Within RPBE//rev-vdW-DF2, the reaction Cu(Me-amd)* → Cu* + Me-amd* on Al-terminated θ-CuAl2(001) (Me-amd: N,N'-dimethylacetamidinate) (remark: this method puts whole depositions too far uphill; the surface itself rearranges) is found to have an energy of reaction with all species adsorbed separately of -0.16 eV.
A Zr atom (bonded to 3 N and 5 C, and to O of the surface) of intact adsorbed ZrCp(NMe2)3 on clean a-InGaZnO4 slab (surface coverage 0.86 nm⁻²) was studied in PBEsol ΔSCF on r2SCAN+rVV10 geometries (remark: not checked against measurements; one small patch, and a learned potential made the glass; at best metastable, as a reacted form is lower; less sure for a transition metal in a compound), where its core-level Zr 3d5/2 binding-energy shift (relative to Zr bonded to 3 N and 5 C in gaseous ZrCp(NMe2)3) equals 1.28 eV.
Within ωB97M-V//ωB97X-D3(BJ), the gas-phase dissociative ionization e⁻ + 1,3-C4F6 → CF2CFCFCF⁺ (rearranged) + F + 2 e⁻ (parent molecule: hexafluoro-1,3-butadiene) is found to have a thermochemical threshold at 0 K of 12.53 eV.
Within r2SCAN+rVV10, the added Zr atom (originally bonded to 6 F) carrying 1 py (py = pyridine) on β-ZrF4(100) slab with one ZrF4 unit added (1.54 nm² slab cell) is found to have a Bader charge of the Zr atom of 2.82 e, a combined Bader charge of the ligands of 0.17 e, a distance the Zr atom is displaced outwards of 0.41 angstrom, a minimum Zr-surface bond length of 2.07 angstrom and a number of remaining Zr–surface bonds of 3.
ZrO2(-111) (monoclinic, initially bare) after O → S substitution at 6.8 nm⁻² (1.33 nm² slab cell) was studied in RPBE//r2SCAN+rVV10, where its ΔE_vac vs. the unmodified surface (referenced to the potential deep in the slab) equals 1.51 eV.
Within r2SCAN + defect scattering theory, a Zn_Ti center in TiSi2 (space group No. 70) (cell axes in order of increasing length a, b, c) (remark: not checked against measurements) is found to have an orientationally averaged specific residual resistivity (dilute limit) of 35.8 μΩ cm per at.%, an a-axis residual resistivity per atomic percent in the dilute limit of 36.0 μΩ cm per at.%, a b-axis residual resistivity per atomic percent in the dilute limit of 33.8 μΩ cm per at.% and a residual resistivity increase per at.% of defects along [001], dilute limit of 37.5 μΩ cm per at.%.
Within r2SCAN+rVV10, a gain peak (mostly the scissor of NH2 bonded to Si) in the infrared difference spectrum (after less before, reacting groups only, field normal to the surface, 20 cm-1 line width) of the step N-H* + Hf(MeCp)2Me(OMe) → N-Hf(MeCp)2(OMe)* + CH4 on β-Si3N4(0001) covered with NH2 (6.0 nm⁻²) and NH (6.0 nm⁻²) (1.5 nm² per periodic cell) (remark: such values missed their lab check in r2SCAN+rVV10; the product may have lower forms) is found to have a harmonic frequency of 1516 cm^-1.
the gas-phase dissociative electron attachment e⁻ + CF3I → CF3⁻ + I was studied in ωB97M-V//ωB97X-D3(BJ) (remark: not checked against measurements), where its thermochemical threshold at 0 K equals 0.43 eV.